DFT results

Q: What does PBEsol give for Pd3Ru2PtSi3 in Amm2?
A: The longest distance from Pt to its first shell of neighbours is 2.932 Å.